PBEsol run on zinc-blende FeN (space group F-43m) finished: length of lattice vector a = 4.175 angstrom [observed: a = 4.33 Å (γ″, zincblende)]
PBEsol run on body-centered cubic Li finished: N(E) within ~0.2 eV of E_F = 0.481 states/eV per atom, Fermi-surface average of v_F = 8.367 10⁵ m/s